[PBE0-D3(BJ)//ωB97X-D3(BJ)] gas-phase dissociative electron attachment e⁻ + AsMe2(iPr) → AsMe2 + iPr⁻ (remark: not checked against measurements): thermochemical threshold at 0 K = 2.83 eV
[r2SCAN+rVV10] MeSH adsorbed on bare RuAl(110), coverage 1.00 per nm², reacted: split into CH3S (on Ru) and H (on Ru), 1 S-H bond opened (remark: this method missed its lab check; other products may be lower): ΔE_ads, reactive, from the gas phase (exothermic < 0) = -3.05 eV
[HISS] H₂_i molecule in a-In-Ga-Zn-O at an In:Ga:Zn atomic ratio of 1:1:2 (remark: a learned potential made the glass; not checked against measurements): standard deviation over void-adjacent sites of the lowest single-step barrier for H₂ dissociation into a metal-bound H and a hydroxyl in charge state 0 = 0.07 eV, standard deviation across sites adjoining voids of the lowest barrier height ΔE‡ for one-step relocation of H₂ (net charge 0) = 0.46 eV
[LDA] wurtzite GaN with Mg on 8.33% of the cation sites and Si on 8.33% of the cation sites, stress-free, one quasi-random Ga40Mg4Si4N48 cell (remark: not checked against measurements): kt2 (electromechanical coupling) = 1.9 %
[RPBE//rev-vdW-DF2] dissociation of adsorbed SiH₃SiH₂SiH₂ into adsorbed SiH₃SiH₂ and adsorbed SiH₂ on the Ru/Si-terminated (110) surface of CsCl-type RuSi (remark: an adsorbate has partly split; the barrier may be too low, as DFT didn't follow the whole path): forward barrier E_a,fwd, referenced to the adsorbed reactant = 0.84 eV
[r2SCAN] In₂O₃ (Ia-3) doped on In sites at an atomic ratio Hf/(Hf + In) = 6.25% (1.9×10²¹ cm⁻³), periodic array of neutral dopants, site beside 6 O, at the undoped r2SCAN lattice, site symmetry 2 (remark: not checked against measurements; another form is close in energy, and other methods may prefer it): (Δa/a)/N_dopant = 1.04 Å3, calculated E_g(strained) − E_g(unstrained) for the dopant-induced lattice strain alone = -0.034 eV
[ωB97M-V//ωB97X-D3(BJ)] gas-phase dissociation MoO2Cl2(NHMe2)⁺ (in loosely held pieces) → MoOCl2(NHMe2)⁺ + O (remark: not checked against measurements): fragmentation energy at 0 K = 4.01 eV
[r2SCAN] non-crystalline In-Zn oxide of metal composition In:Zn = 2:1, O atom (bonded to 3 In and 1 Zn; 3.87 Å from the defect) at interstitial H (charge +1; as a hydroxyl; nearest metals In at 2.6 Å, In at 2.6 Å, Zn at 2.7 Å, Zn at 2.8 Å and Zn at 3.0 Å) (remark: such values missed their lab check; a learned potential made the glass; includes a lasting rearrangement of the glass; the sign means little, as η is near 1): oxygen-17 quadrupolar coupling C_Q = -3.09 MHz, quadrupolar asymmetry parameter η_Q = 0.92
[PBEsol] Ge-doped m-Hf₀.₅Zr₀.₅O₂ (space group P21/c), 3.12 cat.% Ge, with uncompensated O vacancies at 1.56% of O sites, zero pressure, one Zr₁₆Hf₁₅GeO₆₃ SQS (remark: not checked against measurements): direction-averaged clamped-strain static permittivity = 19.6, orientationally averaged ε_∞ = 5.19, lowest principal static dielectric constant at constant strain = 16.5, median principal value of the static relative permittivity tensor, constant strain = 20.4, greatest principal value of the static relative permittivity tensor at zero strain change = 21.9
[HSE06] Si dangling bond back-bonded to three N atoms near the interface of Si₃N₄ on the polar faces of Al₀.₂₅Ga₀.₇₅N, 1.0 Å into the amorphous Si3N4 from interface 2, the N face, (000-1), of Al0.25Ga0.75N against Si3N4, total charge 0, reaction: Si• + HF → Si-F + H (remark: one path at one site in one model; the released atom ends up bonded, not free; not checked against measurements): apparent activation energy relative to the separated neutral dangling bond and gas-phase HF = -0.33 eV, asymptotic reaction energy (separated reactants to separated products) = -0.64 eV
[r2SCAN+rVV10] wurtzite-type Al₀.₆₇Sc₀.₃₃N doped with calcium on 4.17% of the cation sites and oxygen on 4.17% of the anion sites, single-domain, fully relaxed Al₃₀Sc₁₆Ca₂N₄₆O₂ supercell, one special quasi-random structure (remark: this method missed its lab check): piezo coefficient d33 = 31.7 pm/V, piezo coefficient d31 = -11.0 pm/V, piezo coefficient d15 = -2.3 pm/V, thin-film piezoelectric coefficient d33,f along c, substrate-clamped = 15.84 pm/V
[r2SCAN+rVV10] bare C54 TiSi₂(001) surface, reaction Ru(tmm)(CO)3 → Ru(tmm)(CO)2* + CO* (Ru(tmm)(CO)3 = tricarbonyl(trimethylenemethane)ruthenium) at a full inhibitor layer of aniline (bound by aniline → C6H6N* + H*; 4.5 per nm²), 1.57 nm² surface unit cell (remark: not checked against measurements; from a constrained structure, not a true saddle; the inhibitors move aside, over an unknown barrier; the slab has a lower form): E_TS relative to the separated reactants = 4.05 eV, activation barrier from the adsorbed state = 4.47 eV, increase in TS energy caused by the inhibitor, relative to the uninhibited surface, each at its best site = 6.44 eV
[r2SCAN] Zr in P6₃/mmc, Va_Zr migration, self-diffusion (remark: not checked against measurements): migration barrier within the (001) plane = 0.67 eV, upper bound on the barrier to 3D long-range migration, E_m = 0.75 eV
[r2SCAN+rVV10//rev-vdW-DF2] MoO₂(NH)Br₂ on Mo/N-terminated β-Mo₂N(001) (remark: the same calculation in rev-vdW-DF2 missed its lab check; some starts fell apart, so it may be short-lived): formation energy w.r.t. Mo(s) + HBr(g) + NH₃(g) + H₂O(g) + H₂(g) = -5.98 eV
[LAK on r2SCAN geometries] amorphous In-Zn oxide (In:Zn = 1:3), Zn atom (bonded to 4 O; 2.99 Å from the defect) at interstitial H (charge -1; as a hydroxyl; nearest metals Zn at 2.3 Å, Zn at 2.5 Å, Zn at 2.6 Å, In at 2.7 Å and Zn at 3.0 Å) (remark: such values missed their lab check; a learned potential made the glass; it may ionize in a larger cell; metals trap two of the electrons, and in HSE06 such forms are almost never as stable as charge +1): ⁶⁷Zn C_Q = 11.4 MHz
[r2SCAN] baddeleyite (ZrO₂), Cr_Zr, total magnetic moment 3 μB for q = -1 and 4 μB for q = -2 (remark: one vibration describes it poorly; such values missed their lab check): S_HR in charge state -1, from the geometry of charge state -2 = 54, effective phonon energy ħΩ in charge state -1, along the -1/-2 configuration coordinate = 35 meV, effective phonon energy ħΩ in charge state -2, along the -1/-2 configuration coordinate = 21 meV
[ωB97M-V without VV10//ωB97X-D3(BJ)] gaseous Mo(NCMe)2, name: bis(acetonitrile)molybdenum: μ_tot = 0.00 D
[r2SCAN-D4//ωB97X-D3(BJ)] gas-phase dissociation AlMe2(SiMe3) → AlMe2 + SiMe3 (remark: not checked against measurements): bond dissociation energy at 0 K = 2.69 eV
[RPBE on r2SCAN+rVV10 geometries] one W atom on free-standing monolayer 1H-WSe2 with two neighbouring empty Se columns (remark: the same calculation in r2SCAN+rVV10 missed its lab check): binding strength at the deepest site, measured from the isolated atom (positive if bound) = 5.38 eV, transition-state energy relative to the isolated atom, for passage through the sheet = -4.12 eV, energy at the most stable site relative to an adatom on the pristine sheet = -4.79 eV, energy difference between the penetration transition state and an adatom on the pristine sheet, positive if the transition state is higher = -3.54 eV
[r2SCAN with a full core hole] a-InGaZnO (In:Ga:Zn = 2:1:2), O atom (neighbours Ga at 1.85 Å (which has 4 O), Ga at 1.87 Å (4 O), Zn at 2.09 Å (3 O); 3.16 Å from the defect) at an O vacancy (charge 0; the missing O was bonded to 1 In, 1 Ga and 2 Zn; nearest metals Zn at 1.6 Å, Ga at 1.8 Å, Zn at 1.8 Å, In at 2.9 Å and Zn at 3.4 Å) (remark: such values missed their lab check; a learned potential made the glass): O K-edge XAS onset shift vs. the same atom in the defect-free structure = -0.38 eV, O K-edge XAS centroid shift vs. the same atom in the defect-free structure = -0.01 eV
[r2SCAN+rVV10] fluorinated bixbyite In₂O₃(111) with 3.4 F/nm², reaction In* + F* + Al(CH3)3(g) → In(CH3)* + AlF(CH3)2(g) at a top In atom (originally bonded to 3 O and 3 F), surface unit cell of 1.78 nm² (remark: not checked against measurements; a state may be metastable): ligand-uptake reaction energy = -0.08 eV
[PBEsol] Rh in Fm-3m, Si randomly substituted for Rh, 5.8 defects per 100 lattice sites: d_min(Si–Si) = 2.90 Å, minimum interatomic distance r_min for Si-Rh pairs = 2.45 Å, d_min(Rh–Rh) = 2.57 Å
[HSE06] a-In-Ga-Zn-O (In:Ga:Zn = 2:2:1) containing an H_i defect, Fermi energy at E_C, chemical potential set by ½H₂ (remark: a learned potential made the glass; not checked against measurements): σ(E_f) over sites, q = +1 = 0.25 eV, standard deviation σ of the site-resolved formation energies at charge -1 (hydridic H only at charge -1) = 0.40 eV
[r2SCAN+rVV10] α-cristobalite SiO2(101) with 4.9 single silanols per nm², reaction O-SiMe3* + O3 → O-SiMe2(OOOMe)* (oxidant's insertion; following O-H* + SiMe3(NMe2) → O-SiMe3* + HNMe2; the grafted Si is bonded to one O of the surface), 1.63 nm² cell: d(Si-O) of the new bond, product = 1.69 Å, d(C-O) of the new bond, product = 1.43 Å